Calculated properties

Ca8Mg8(NO4)(AsO4)7F8 [C2, no. 5] / DFT-r2SCAN / V/N 11.9 Å³ per atom